Within rev-vdW-DF2, Sc4Cu2GaAl in R-3m, #166 is found to have a DOS within ~0.4 eV of EF of 0.759 states/eV per atom. Within SCAN+rVV10, a cerium-on-tantalum substitution in α-Ta2C (substituted fraction x = 1/18) is found to have a DOS within ~0.4 eV of EF of 0.394 states/eV per atom. A germanium-on-aluminum substitution in AgAl in Fd-3m, #227 (substituted fraction x = 1/16) was studied in GGA-PBEsol, where its DOS within ~0.4 eV of EF equals 0.343 states/eV per atom. Neutral antisite iridium on the gallium sublattice in TiIr2Ga in I4/mmm, #139 (32-site supercell) was studied in r2SCAN meta-GGA, where its DOS within ~0.4 eV of EF equals 0.315 states/eV per atom. MgLaAg2 in P6_3/mmc, #194 was studied in r2SCAN meta-GGA, where its DOS within ~0.4 eV of EF equals 0.697 states/eV per atom. A nickel-on-palladium substitution in FeSi-type PdAl (substituted fraction x = 1/16) was studied in HISS, where its DOS within ~0.4 eV of EF equals 0.224 states/eV per atom. Within WC, RuNi3Si4 in R3, #146 is found to have a DOS within ~0.4 eV of EF of 0.304 states/eV per atom. Within r2SCAN+rVV10+SOC, Zn substituting for Pd (4-fold site) in MgLa2Pd3As4 in C222 (1 in 9) is found to have a DOS within ~0.4 eV of EF of 0.268 states/eV per atom. A lead-on-indium substitution (site 2 of 2) in In3BiTe4 in Pmmn, #59 (substituted fraction x = 1/12) was studied in HISS, where its DOS within ~0.4 eV of EF equals 0.376 states/eV per atom. Within GGA-PBEsol, Rh substituting for In in AuIn2 in Fm-3m (1 in 16) (remark: doubtful) is found to have a DOS within ~0.4 eV of EF of 0.410 states/eV per atom. Within HSE06 hybrid DFT, a neutral S vacancy (next to 1 Nb and 2 Sn) in a sheet of NbSn2S6 (27-atom cell) is found to have a DOS within ~0.4 eV of EF of 0.174 states/eV per atom. Within r2SCAN+SOC, Ca5Au2Sn in Fmmm is found to have a DOS within ~0.4 eV of EF of 0.607 states/eV per atom. Within rev-vdW-DF2, a tungsten-on-zirconium substitution in WC-type ZrTe (substituted fraction x = 1/18) is found to have a DOS within ~0.4 eV of EF of 0.400 states/eV per atom. TaPt9Ga2 in P4/mmm, #123 was studied in GGA-PBEsol, where its DOS within ~0.4 eV of EF equals 0.409 states/eV per atom. Within GGA-PBEsol, Ta17VN18 in R3m, #160 is found to have a DOS within ~0.4 eV of EF of 0.072 states/eV per atom. Within r2SCAN-L, neutral antisite nitrogen on the carbon sublattice in Zr3TaC2N2 in R-3m, #166 (32-site supercell) is found to have a DOS within ~0.4 eV of EF of 0.306 states/eV per atom.